PBEsol+D3(BJ) predicts that tetragonal Al₂BiLaO₆ in I4mm, #107 (remark: doubtful: it includes the strain energy of another functional's geometry) has a mixing energy relative to BiAlO₃ and LaAlO₃ in the P4mm structure of -2.745 meV atom⁻¹.